[SCAN] Br1 Cl3 Na4 (space group Pm-3m) (remark: doubtful: it includes the strain energy of another functional's geometry): energy relative to the composition-weighted average of NaBr and NaCl in their Fm-3m forms = 10.51 meV per atom